| Crystal | Symmetry | System | Theory | Result |
|---|---|---|---|---|
| monoclinic ordered Mg0.6Zn0.4O | C2/m | (100) surface, 4.3 Å film | DFT (PBEsol) | average nearest-neighbor distance 1.886 Å; slab thickness d between the centres of the outermost atoms 3.254 Å; shortest interatomic distance 1.839 Å |
| tetragonal titanium chromium nitride TiCrN2 | P4/mmm | (110) surface, 8.3 Å film | DFT (PBEsol) | average nearest-neighbor distance 2.012 Å; slab thickness d between the centres of the outermost atoms 6.320 Å; shortest interatomic distance 1.936 Å |
| tetragonal tantalum telluride TaTe4 | P4/mcc | (100) surface, 13.2 Å film | DFT (PBE) | average nearest-neighbor distance 2.896 Å; slab thickness d between the centres of the outermost atoms 10.87 Å; shortest interatomic distance 2.863 Å |
| orthorhombic TiSiO4 | Cmmm | (010) surface, 15.6 Å film | DFT-LDA | average nearest-neighbor distance 1.803 Å; slab thickness d between the centres of the outermost atoms 14.88 Å; shortest interatomic distance 1.690 Å |
| HfO2 | Pca21 | (100) surface, 7.8 Å film | r2SCAN meta-GGA | average nearest-neighbor distance 1.987 Å; slab thickness d between the centres of the outermost atoms 7.309 Å; shortest interatomic distance 1.954 Å |
| WVO4 | Cmmm | (010) surface, 6.9 Å film | DFT (PBE) | average nearest-neighbor distance 1.937 Å; slab thickness d between the centres of the outermost atoms 6.467 Å; shortest interatomic distance 1.878 Å |
| monoclinic niobium tungsten sulfide NbWS4 | Cm | two-dimensional crystal, 1 layer | PBE+D3(BJ) | average nearest-neighbor distance 2.422 Å; vertical distance between the top and bottom atoms 3.149 Å; unit-cell parameter a 3.243 Å; lattice parameter b 5.629 Å |
| cubic niobium carbide NbC | F-43m | (110) surface, 10.3 Å film | DFT (PBE) | average nearest-neighbor distance 2.050 Å; slab thickness d between the centres of the outermost atoms 8.583 Å; shortest interatomic distance 2.016 Å |
| trigonal InAlPSb | P3m1 | (11-20) surface, 4.3 Å film | DFT (PBE) | average nearest-neighbor distance 2.463 Å; slab thickness d between the centres of the outermost atoms 3.283 Å; shortest interatomic distance 2.317 Å |
| trigonal ordered Sc0.5Al0.5N | P3m1 | (11-20) surface, 5.0 Å film | DFT (PBE) | average nearest-neighbor distance 1.900 Å; slab thickness d between the centres of the outermost atoms 3.484 Å; shortest interatomic distance 1.820 Å |
| tetragonal zirconium nitride Zr2N | P42/mnm | (001) surface, 8.2 Å film | DFT (PBEsol) | average nearest-neighbor distance 2.160 Å; slab thickness d between the centres of the outermost atoms 6.335 Å; shortest interatomic distance 2.072 Å |
| hexagonal intermetallic YSc | P-6m2 | (11-20) surface, 10.3 Å film | DFT (PBEsol) | average nearest-neighbor distance 3.231 Å; slab thickness d between the centres of the outermost atoms 8.749 Å; shortest interatomic distance 3.175 Å |